B3LYP-D4/C-PCM with 12 explicit outer waters run on aqueous-phase [Sc(C₃H₂O₄)₂(H₂O)₂]−, octahedral, singlet, ligand bound by 4 carboxyl O; ligand, in any protonation state: malonate finished: mean bond length from Sc to the ligand's carboxyl O = 2.091 Å, mean bond length from Sc to water = 2.147 Å, number of hydrogen bonds donated to the outer waters = 4, number of hydrogen bonds accepted from the outer waters = 8